According to DFT-r2SCAN, an O atom (neighbours Ga at 1.87 Å (which has 4 O), Ga at 1.87 Å (4 O), Ga at 1.92 Å (3 O); 3.24 Å from the defect) at an O vacancy (charge +1; the missing O was bonded to 3 Ga; nearest metals Ga at 1.7 Å, Ga at 2.7 Å, Ga at 2.7 Å, Ga at 3.2 Å and Ga at 3.3 Å) in amorphous In-Ga-O with In:Ga = 1:5 (remark: not checked against measurements; a learned potential made the glass; this form is never the stable one in HSE06) has a one-third of the trace of the ¹⁷O hyperfine tensor of -66.8 MHz, a smallest-magnitude principal value of the ¹⁷O hyperfine tensor of -58.6 MHz, a principal ¹⁷O HFCC (middle in magnitude) of -58.8 MHz and a ¹⁷O hyperfine coupling A$_{zz}$ (largest-magnitude principal value) of -83.2 MHz.

According to HSE06 on r2SCAN geometries, an O atom (neighbours Zn at 2.09 Å (which has 4 O), In at 2.14 Å (4 O), In at 2.15 Å (6 O), In at 2.33 Å (5 O); 2.88 Å from the defect) at an O vacancy (charge +1; the missing O was bonded to 4 In; nearest metals In at 2.1 Å, In at 2.2 Å, In at 2.5 Å, In at 2.6 Å and In at 3.6 Å) in amorphous mixed oxide of indium, gallium and zinc in the atomic proportions 3:1:1 (remark: not checked against measurements; a learned potential made the glass; the structure isn't a minimum in HSE06; this form is never the stable one in HSE06) has a one-third of the trace of the ¹⁷O hyperfine tensor of -35.7 MHz, a smallest-magnitude principal value of the ¹⁷O hyperfine tensor of -24.0 MHz, a principal ¹⁷O HFCC (middle in magnitude) of -24.3 MHz and a ¹⁷O hyperfine coupling A$_{zz}$ (largest-magnitude principal value) of -58.9 MHz.

At the DFT-r2SCAN level, an O atom (neighbours Ga at 1.82 Å (which has 4 O), Ga at 1.90 Å (3 O), Ga at 1.95 Å (5 O); 3.29 Å from the defect) at an O vacancy holding one H (charge 0; as H on metal; the missing O was bonded to 2 Ga and 1 Zn; nearest metals Ga at 1.9 Å, Ga at 2.0 Å, Zn at 2.3 Å, Ga at 3.2 Å and Ga at 3.3 Å) in amorphous Ga-Zn-O with Ga:Zn = 5:1 (remark: not checked against measurements; a learned potential made the glass; it may ionize in a larger cell; this form is never the stable one in HSE06) shows a one-third of the trace of the ¹⁷O hyperfine tensor of -55.0 MHz, a smallest-magnitude principal value of the ¹⁷O hyperfine tensor of -45.8 MHz, a principal ¹⁷O HFCC (middle in magnitude) of -46.3 MHz and a ¹⁷O hyperfine coupling A$_{zz}$ (largest-magnitude principal value) of -73.0 MHz.

According to DFT-r2SCAN, an O atom (neighbours Ga at 1.98 Å (which has 5 O), Zn at 2.03 Å (4 O), Zn at 2.07 Å (4 O), In at 2.17 Å (6 O); 2.48 Å from the defect) at interstitial H (charge 0; as H on metal; nearest metals Zn at 1.7 Å, Zn at 1.7 Å, Ga at 3.0 Å, Zn at 3.3 Å and In at 3.4 Å) in low-density a-InGaZnO$_4$ model with ρ = 5.53 g·cm⁻³ (remark: a learned potential made the glass; the structure isn't a minimum in HSE06; this form is never the stable one in HSE06) has a one-third of the trace of the ¹⁷O hyperfine tensor of -37.6 MHz, a smallest-magnitude principal value of the ¹⁷O hyperfine tensor of -19.7 MHz, a principal ¹⁷O HFCC (middle in magnitude) of -20.0 MHz and a ¹⁷O hyperfine coupling A$_{zz}$ (largest-magnitude principal value) of -73.2 MHz.

According to LAK on r2SCAN geometries, an O atom (neighbours Zn at 2.02 Å (which has 4 O), Zn at 2.03 Å (4 O), Zn at 2.10 Å (4 O), Zn at 2.14 Å (4 O), Zn at 2.29 Å (5 O); H at 2.13 Å; 2.13 Å from the defect) at interstitial H (charge 0; as H on metal; nearest metals Zn at 1.7 Å, Zn at 2.0 Å, Zn at 2.0 Å, Zn at 2.7 Å and Zn at 3.1 Å) in amorphous In-Zn oxide (In:Zn = 1:3) (remark: a learned potential made the glass; the structure isn't a minimum in HSE06; this form is never the stable one in HSE06) has a one-third of the trace of the ¹⁷O hyperfine tensor of -50.0 MHz, a smallest-magnitude principal value of the ¹⁷O hyperfine tensor of -21.0 MHz, a principal ¹⁷O HFCC (middle in magnitude) of -21.0 MHz and a ¹⁷O hyperfine coupling A$_{zz}$ (largest-magnitude principal value) of -107 MHz.

At the HSE06 on r2SCAN geometries level, an O atom (neighbours Ga at 1.83 Å (which has 3 O), Zn at 2.01 Å (4 O), In at 2.23 Å (6 O), Zn at 2.50 Å (5 O); 2.92 Å from the defect) at an O vacancy (charge +1; the missing O was bonded to 1 Ga and 2 Zn; nearest metals Ga at 1.9 Å, Zn at 2.1 Å, Zn at 2.5 Å, Zn at 3.2 Å and Ga at 3.3 Å) in amorphous mixed oxide of indium, gallium and zinc in the atomic proportions 1:1:2 (remark: not checked against measurements; a learned potential made the glass; this form is never the stable one in HSE06) shows a one-third of the trace of the ¹⁷O hyperfine tensor of -39.6 MHz, a smallest-magnitude principal value of the ¹⁷O hyperfine tensor of -29.5 MHz, a principal ¹⁷O HFCC (middle in magnitude) of -29.9 MHz and a ¹⁷O hyperfine coupling A$_{zz}$ (largest-magnitude principal value) of -59.4 MHz.

At the LAK on r2SCAN geometries level, an O atom (neighbours Ga at 1.83 Å (which has 4 O), Ga at 1.84 Å (4 O), Ga at 1.89 Å (3 O); 2.89 Å from the defect) at an O vacancy (charge +1; the missing O was bonded to 3 Ga; nearest metals Ga at 1.8 Å, Ga at 1.8 Å, Ga at 2.8 Å, Ga at 3.1 Å and Ga at 3.6 Å) in a-Ga$_2$O$_3$ (remark: not checked against measurements; a learned potential made the glass; this form is never the stable one in HSE06) shows a one-third of the trace of the ¹⁷O hyperfine tensor of -84.0 MHz, a smallest-magnitude principal value of the ¹⁷O hyperfine tensor of -75.0 MHz, a principal ¹⁷O HFCC (middle in magnitude) of -75.0 MHz and a ¹⁷O hyperfine coupling A$_{zz}$ (largest-magnitude principal value) of -102 MHz.

At the DFT-r2SCAN level, an O atom (neighbours Ga at 1.89 Å (which has 4 O), Ga at 1.90 Å (3 O), Ga at 2.05 Å (6 O), Ga at 2.34 Å (5 O); 3.51 Å from the defect) at an O vacancy holding one H (charge 0; as H on metal; the missing O was bonded to 3 Ga; nearest metals Ga at 1.6 Å, Ga at 2.1 Å, Ga at 2.1 Å, Zn at 3.4 Å and Ga at 3.5 Å) in amorphous Ga-Zn-O with Ga:Zn = 2:1 (remark: not checked against measurements; a learned potential made the glass; this form is never the stable one in HSE06) shows a one-third of the trace of the ¹⁷O hyperfine tensor of -39.6 MHz, a smallest-magnitude principal value of the ¹⁷O hyperfine tensor of -31.0 MHz, a principal ¹⁷O HFCC (middle in magnitude) of -31.0 MHz and a ¹⁷O hyperfine coupling A$_{zz}$ (largest-magnitude principal value) of -56.8 MHz.

At the DFT-r2SCAN level, an O atom (neighbours In at 2.15 Å (which has 5 O), In at 2.18 Å (5 O), Zn at 2.20 Å (5 O), In at 2.34 Å (6 O); 6.32 Å from the defect) at an O vacancy holding one H (charge 0; as H on metal; the missing O was bonded to 3 In and 1 Zn; nearest metals Zn at 1.6 Å, In at 2.1 Å, In at 2.2 Å, In at 3.6 Å and In at 3.6 Å) in amorphous mixed oxide of indium, gallium and zinc in the atomic proportions 4:1:1 (remark: not checked against measurements; a learned potential made the glass; this form is never the stable one in HSE06) shows a one-third of the trace of the ¹⁷O hyperfine tensor of -50.6 MHz, a smallest-magnitude principal value of the ¹⁷O hyperfine tensor of -33.7 MHz, a principal ¹⁷O HFCC (middle in magnitude) of -34.1 MHz and a ¹⁷O hyperfine coupling A$_{zz}$ (largest-magnitude principal value) of -84.1 MHz.

According to DFT-r2SCAN, an O atom (neighbours Ga at 1.84 Å (which has 4 O), In at 2.10 Å (5 O), Zn at 2.13 Å (4 O); 2.56 Å from the defect) at interstitial H (charge 0; as H on metal; nearest metals Zn at 1.9 Å, Zn at 2.5 Å, Ga at 2.5 Å, Zn at 2.7 Å and Ga at 3.0 Å) in amorphous In-Ga-Zn oxide (In:Ga:Zn = 1:3:2) (remark: a learned potential made the glass; the structure isn't a minimum in HSE06; this form is never the stable one in HSE06) has a one-third of the trace of the ¹⁷O hyperfine tensor of -28.9 MHz, a smallest-magnitude principal value of the ¹⁷O hyperfine tensor of -16.8 MHz, a principal ¹⁷O HFCC (middle in magnitude) of -16.9 MHz and a ¹⁷O hyperfine coupling A$_{zz}$ (largest-magnitude principal value) of -52.9 MHz.

At the HSE06 on r2SCAN geometries level, an O atom (neighbours Ga at 1.86 Å (which has 4 O), Ga at 1.91 Å (4 O), Zn at 1.97 Å (3 O); 2.43 Å from the defect) at an O vacancy (charge +1; the missing O was bonded to 1 Ga and 3 Zn; nearest metals Zn at 1.9 Å, Zn at 1.9 Å, Ga at 2.0 Å, Zn at 2.1 Å and Zn at 3.7 Å) in amorphous Ga-Zn-O with Ga:Zn = 1:1 (remark: not checked against measurements; a learned potential made the glass; this form is never the stable one in HSE06) shows a one-third of the trace of the ¹⁷O hyperfine tensor of -86.0 MHz, a smallest-magnitude principal value of the ¹⁷O hyperfine tensor of -76.0 MHz, a principal ¹⁷O HFCC (middle in magnitude) of -76.0 MHz and a ¹⁷O hyperfine coupling A$_{zz}$ (largest-magnitude principal value) of -104 MHz.

According to DFT-r2SCAN, an O atom (neighbours Ga at 1.93 Å (which has 6 O), Ga at 1.97 Å (5 O), Ga at 2.20 Å (4 O), In at 2.21 Å (6 O); 3.07 Å from the defect) at an O vacancy holding one H (charge 0; as H on metal; the missing O was bonded to 2 In and 1 Ga; nearest metals In at 1.8 Å, Ga at 1.9 Å, In at 2.4 Å, Ga at 3.2 Å and Ga at 3.3 Å) in amorphous In-Ga-O with In:Ga = 1:2 (remark: not checked against measurements; a learned potential made the glass; it may ionize in a larger cell; this form is never the stable one in HSE06) has a one-third of the trace of the ¹⁷O hyperfine tensor of -47.2 MHz, a smallest-magnitude principal value of the ¹⁷O hyperfine tensor of -38.2 MHz, a principal ¹⁷O HFCC (middle in magnitude) of -38.3 MHz and a ¹⁷O hyperfine coupling A$_{zz}$ (largest-magnitude principal value) of -65.2 MHz.

According to DFT-r2SCAN, an O atom (neighbours Ga at 1.87 Å (which has 4 O), Ga at 1.91 Å (4 O), Ga at 1.95 Å (4 O); 2.6 Å from the defect) at an O vacancy (charge +1; the missing O was bonded to 3 Ga; nearest metals Ga at 1.7 Å, Ga at 2.0 Å, Ga at 2.1 Å, Ga at 2.8 Å and Ga at 3.4 Å) in amorphous mixed oxide of indium, gallium and zinc in the atomic proportions 1:4:1 (remark: not checked against measurements; a learned potential made the glass; this form is never the stable one in HSE06) has a one-third of the trace of the ¹⁷O hyperfine tensor of -43.7 MHz, a smallest-magnitude principal value of the ¹⁷O hyperfine tensor of -35.3 MHz, a principal ¹⁷O HFCC (middle in magnitude) of -35.5 MHz and a ¹⁷O hyperfine coupling A$_{zz}$ (largest-magnitude principal value) of -60.3 MHz.

At the HSE06 on r2SCAN geometries level, an O atom (neighbours Zn at 1.89 Å (which has 4 O), Zn at 1.96 Å (4 O), In at 2.19 Å (6 O), In at 2.39 Å (6 O); 2.31 Å from the defect) with the most spin in its sphere at interstitial H (charge 0; as H on metal; nearest metals Zn at 1.8 Å, In at 2.0 Å, Zn at 3.1 Å, In at 3.1 Å and Zn at 3.1 Å) in amorphous mixed oxide of indium, gallium and zinc in the atomic proportions 4:2:3 (remark: a learned potential made the glass; the structure isn't a minimum in HSE06; this form is never the stable one in HSE06) shows a one-third of the trace of the ¹⁷O hyperfine tensor of -27.0 MHz, a smallest-magnitude principal value of the ¹⁷O hyperfine tensor of 17.0 MHz, a principal ¹⁷O HFCC (middle in magnitude) of 17.0 MHz and a ¹⁷O hyperfine coupling A$_{zz}$ (largest-magnitude principal value) of -117 MHz.

According to LAK on r2SCAN geometries, an O atom (neighbours Zn at 2.04 Å (which has 5 O), Zn at 2.05 Å (5 O), In at 2.12 Å (3 O), In at 2.20 Å (6 O); 2.85 Å from the defect) at an O vacancy holding one H (charge 0; as H on metal; the missing O was bonded to 3 In; nearest metals In at 2.0 Å, In at 2.2 Å, In at 2.4 Å, Zn at 3.4 Å and Zn at 3.5 Å) in amorphous mixed oxide of indium, gallium and zinc in the atomic proportions 3:1:2 (remark: not checked against measurements; a learned potential made the glass; it may ionize in a larger cell; this form is never the stable one in HSE06) has a one-third of the trace of the ¹⁷O hyperfine tensor of -44.7 MHz, a smallest-magnitude principal value of the ¹⁷O hyperfine tensor of -36.3 MHz, a principal ¹⁷O HFCC (middle in magnitude) of -36.6 MHz and a ¹⁷O hyperfine coupling A$_{zz}$ (largest-magnitude principal value) of -61.3 MHz.

At the DFT-r2SCAN level, an O atom (neighbours Ga at 1.87 Å (which has 4 O), Zn at 1.95 Å (4 O), Zn at 1.97 Å (3 O); 2.95 Å from the defect) at an O vacancy (charge +1; the missing O was bonded to 1 Ga and 2 Zn; nearest metals Zn at 1.5 Å, Zn at 1.8 Å, Ga at 2.9 Å, Zn at 3.0 Å and Zn at 3.5 Å) in amorphous Ga-Zn oxide (Ga:Zn = 1:5) (remark: not checked against measurements; a learned potential made the glass; it may ionize in a larger cell; this form is never the stable one in HSE06) shows a one-third of the trace of the ¹⁷O hyperfine tensor of -155 MHz, a smallest-magnitude principal value of the ¹⁷O hyperfine tensor of -145 MHz, a principal ¹⁷O HFCC (middle in magnitude) of -146 MHz and a ¹⁷O hyperfine coupling A$_{zz}$ (largest-magnitude principal value) of -174 MHz.

At the HSE06 on r2SCAN geometries level, an O atom (neighbours Zn at 1.96 Å (which has 4 O), Zn at 2.00 Å (5 O), In at 2.19 Å (6 O), In at 2.31 Å (6 O); H at 2.23 Å; 2.23 Å from the defect) at interstitial H (charge 0; as H on metal; nearest metals Zn at 1.7 Å, In at 2.1 Å, In at 2.5 Å, Zn at 2.9 Å and Zn at 3.0 Å) in amorphous In-Zn-O with In:Zn = 1:2 (remark: a learned potential made the glass; the structure isn't a minimum in HSE06; this form is never the stable one in HSE06) shows a one-third of the trace of the ¹⁷O hyperfine tensor of -43.0 MHz, a smallest-magnitude principal value of the ¹⁷O hyperfine tensor of -14.0 MHz, a principal ¹⁷O HFCC (middle in magnitude) of -14.0 MHz and a ¹⁷O hyperfine coupling A$_{zz}$ (largest-magnitude principal value) of -102 MHz.

At the HSE06 on r2SCAN geometries level, an O atom (neighbours Zn at 1.93 Å (which has 4 O), Ga at 1.99 Å (5 O), In at 2.15 Å (5 O), In at 2.21 Å (4 O); 3.57 Å from the defect) at an O vacancy holding one H (charge 0; as H on metal; the missing O was bonded to 1 In and 2 Ga; nearest metals Ga at 1.9 Å, In at 2.6 Å, Ga at 2.7 Å, In at 3.0 Å and In at 3.6 Å) in amorphous mixed oxide of indium, gallium and zinc in the atomic proportions 1:2:1 (remark: not checked against measurements; a learned potential made the glass; this form is never the stable one in HSE06) shows a one-third of the trace of the ¹⁷O hyperfine tensor of -57.7 MHz, a smallest-magnitude principal value of the ¹⁷O hyperfine tensor of -46.9 MHz, a principal ¹⁷O HFCC (middle in magnitude) of -47.2 MHz and a ¹⁷O hyperfine coupling A$_{zz}$ (largest-magnitude principal value) of -79.0 MHz.

At the DFT-r2SCAN level, an O atom (neighbours Zn at 1.93 Å (which has 4 O), Zn at 2.01 Å (4 O), Zn at 2.10 Å (4 O), In at 2.19 Å (4 O); 3.07 Å from the defect) at an O vacancy (charge +1; the missing O was bonded to 3 In; nearest metals In at 1.9 Å, In at 2.2 Å, In at 2.9 Å, Zn at 3.1 Å and Zn at 3.2 Å) in amorphous In-Zn-O with In:Zn = 1:5 (remark: not checked against measurements; a learned potential made the glass; it may ionize in a larger cell; this form is never the stable one in HSE06) shows a one-third of the trace of the ¹⁷O hyperfine tensor of -86.0 MHz, a smallest-magnitude principal value of the ¹⁷O hyperfine tensor of -70.0 MHz, a principal ¹⁷O HFCC (middle in magnitude) of -71.0 MHz and a ¹⁷O hyperfine coupling A$_{zz}$ (largest-magnitude principal value) of -117 MHz.

According to DFT-r2SCAN, an O atom (neighbours Zn at 1.98 Å (which has 4 O), Zn at 2.00 Å (4 O), In at 2.14 Å (4 O), In at 2.23 Å (6 O); 3.18 Å from the defect) at an O vacancy (charge +1; the missing O was bonded to 2 In and 2 Zn; nearest metals In at 1.7 Å, In at 2.1 Å, Zn at 2.4 Å, Zn at 2.7 Å and Zn at 2.9 Å) in amorphous mixed oxide of indium, gallium and zinc in the atomic proportions 5:1:6 (remark: not checked against measurements; a learned potential made the glass; it may ionize in a larger cell; this form is never the stable one in HSE06) has a one-third of the trace of the ¹⁷O hyperfine tensor of -47.5 MHz, a smallest-magnitude principal value of the ¹⁷O hyperfine tensor of -35.9 MHz, a principal ¹⁷O HFCC (middle in magnitude) of -36.0 MHz and a ¹⁷O hyperfine coupling A$_{zz}$ (largest-magnitude principal value) of -70.7 MHz.

According to HSE06 on r2SCAN geometries, an O atom (neighbours Zn at 1.94 Å (which has 4 O), Ga at 2.00 Å (5 O), In at 2.24 Å (5 O), In at 2.26 Å (5 O); 2.63 Å from the defect) at interstitial H (charge 0; as H on metal; nearest metals Zn at 1.7 Å, Zn at 1.8 Å, In at 2.9 Å, In at 3.3 Å and In at 3.5 Å) in amorphous mixed oxide of indium, gallium and zinc in the atomic proportions 2:1:2 (remark: a learned potential made the glass; the structure isn't a minimum in HSE06; this form is never the stable one in HSE06) has a one-third of the trace of the ¹⁷O hyperfine tensor of -21.3 MHz, a smallest-magnitude principal value of the ¹⁷O hyperfine tensor of -6.1 MHz, a principal ¹⁷O HFCC (middle in magnitude) of -6.4 MHz and a ¹⁷O hyperfine coupling A$_{zz}$ (largest-magnitude principal value) of -51.5 MHz.

According to LAK on r2SCAN geometries, an O atom (neighbours In at 2.10 Å (which has 5 O), In at 2.12 Å (5 O), In at 2.24 Å (6 O), In at 2.49 Å (5 O); 2.94 Å from the defect) at an O vacancy (charge +1; the missing O was bonded to 3 In; nearest metals In at 2.1 Å, In at 2.4 Å, In at 3.2 Å, In at 3.3 Å and Ga at 3.5 Å) in amorphous mixed oxide of indium, gallium and zinc in the atomic proportions 3:2:1 (remark: not checked against measurements; a learned potential made the glass; it may ionize in a larger cell; this form is never the stable one in HSE06) has a one-third of the trace of the ¹⁷O hyperfine tensor of -82.0 MHz, a smallest-magnitude principal value of the ¹⁷O hyperfine tensor of -78.0 MHz, a principal ¹⁷O HFCC (middle in magnitude) of -78.0 MHz and a ¹⁷O hyperfine coupling A$_{zz}$ (largest-magnitude principal value) of -92.0 MHz.